formula  symmetry  functional  remark  result
SrAg2GeS4  I222  PBEsol  doubtful: the gap is so narrow that the bands may be inverted  hole effective mass (harmonic mean over directions) 0.373 m_0
AgCuIn2S2Te2  C2  HSE06  -  hole effective mass (harmonic mean over directions) 0.251 m_0
Ag₂CdSnSeS₃  Pm  HISS  -  hole effective mass (harmonic mean over directions) 0.438 m_0
potassium palladium platinum sulfide K₄PdPtS₄  Cm  N12  doubtful  hole effective mass (harmonic mean over directions) 1.459 m_0
lithium potassium molybdenum oxide LiKMoO₄  I4̄  BEEF-vdW  doubtful  hole effective mass (harmonic mean over directions) 6.035 m_0
RbKLiBi  P21/m  r2SCAN  -  hole effective mass (harmonic mean over directions) 2.425 m_0; highest zone-center phonon frequency of the computed cell 421.2 cm⁻¹; mixing energy relative to Rb₂LiBi and K₂LiBi in the Cmcm structure 0.296 meV/atom
In₂Te₅ (diindium pentatelluride)  I4/m  PBEsol  -  hole effective mass (harmonic mean over directions) 0.289 m_0; Hill-averaged shear modulus GH 15.21 GPa; VRH Young's modulus 36.29 GPa; elastic stiffness c11 42.26 GPa; elastic stiffness c12 3.59 GPa; elastic stiffness c13 8.46 GPa
Mg₅ZnTe₂SSe₃  P1  r2SCAN  -  hole effective mass (harmonic mean over directions) 0.909 m_0; highest zone-center phonon frequency of the computed cell 327.8 cm⁻¹; mixing energy relative to Mg₅ZnS₃Se₃ and Mg₅ZnTe₃Se₃ in the R3 structure 0.687 meV/atom
ordered Ba₀.₅Sr₀.₅Al₂O₄  P3̄1m  PBEsol  -  hole effective mass (harmonic mean over directions) 2.165 m_0; Hill-averaged shear modulus GH 50.00 GPa; VRH Young's modulus 129.0 GPa; elastic stiffness c11 189.9 GPa; elastic stiffness c12 92.10 GPa; elastic stiffness c13 55.95 GPa
ordered Mg₀.₅Cd₀.₅HOCl  P3m1  PBEsol  -  hole effective mass (harmonic mean over directions) 1.169 m_0; Hill-averaged shear modulus GH 14.85 GPa; VRH Young's modulus 39.86 GPa; elastic stiffness c11 96.93 GPa; elastic stiffness c12 40.57 GPa
sodium aluminum tin oxide NaAlSnO₄  I4̄  r2SCAN  doubtful  hole effective mass (harmonic mean over directions) 4.843 m_0
TaNS  C2/m  TASK  -  hole effective mass (harmonic mean over directions) 1.232 m_0
ScCuSSe  C2/m  r2SCAN  -  hole effective mass (harmonic mean over directions) 0.371 m_0
RbCdClBr₂  P2₁/m  r2SCAN  doubtful  hole effective mass (harmonic mean over directions) 3.372 m_0
GaAl₂BAs₄  Pmm2  r2SCAN  -  hole effective mass (harmonic mean over directions) 0.207 m_0
ordered CuIn₀.₅Ga₀.₅O₂  C2/m  EV93  doubtful  hole effective mass (harmonic mean over directions) 2.989 m_0
MgZnGeS4  I-4  PBEsol  -  hole effective mass (harmonic mean over directions) 0.562 m_0; Hill-averaged shear modulus GH 22.92 GPa; VRH Young's modulus 57.81 GPa; elastic stiffness c11 60.34 GPa; elastic stiffness c12 32.38 GPa
Pb₃CdSe₂Te₂  R3̄m  BEEF-vdW  -  hole effective mass (harmonic mean over directions) 0.359 m_0
YScAu2O6  P2/m  rMS-RPBEl  doubtful  hole effective mass (harmonic mean over directions) 0.978 m_0
cadmium mercury zinc sulfide Cd₂HgZn₃S₆  P3m1  EV93  -  hole effective mass (harmonic mean over directions) 0.584 m_0
ordered YSc₀.₅In₀.₅N₂  Cmmm  v2-sregTM  -  hole effective mass (harmonic mean over directions) 0.402 m_0
Ba2PdSe  R-3m  r2SCAN  -  hole effective mass (harmonic mean over directions) 0.450 m_0
sodium indium sulfide NaInS₂  P3m1  SOGGA  doubtful  hole effective mass (harmonic mean over directions) 0.686 m_0
GaAl3P2Sb2  Cm  r2SCAN  -  hole effective mass (harmonic mean over directions) 0.232 m_0